Computed values

* Si-Ge bond oxidation by H₂O₂ + HCl in water (SiGe, cluster model Si(GeH₃)₃-GeH₃), concerted oxidation pathway, 3 extra explicit waters, 1 mol L⁻¹ pre-associated etchant: ωB97M-V/SMD//B3LYP-D4 (remark: this method missed its lab check; probably too high, as this functional overestimates saddles with a long O-O bond; ωB97M-V's barriers for Ge and SiGe are far above those from measured etch rates) Δ‡G at 25 °C (greatest increase from the reactants or any preceding local minimum) 151.3 kJ mol⁻¹, log10 of the pseudo-first-order Eyring rate constant per bond in s⁻¹ at 25 °C and 1 mol/L preassociated etchant -13.7
* non-crystalline In-Ga oxide of metal composition In:Ga = 3:1, Ga atom (bonded to 4 O at 1.84 to 1.88 Å), defect-free, melt-quenched sample 6: HSE06 on r2SCAN geometries (remark: such values missed their lab check; a learned potential made the glass) ⁷¹Ga quadrupolar coupling constant C_Q -14.5 MHz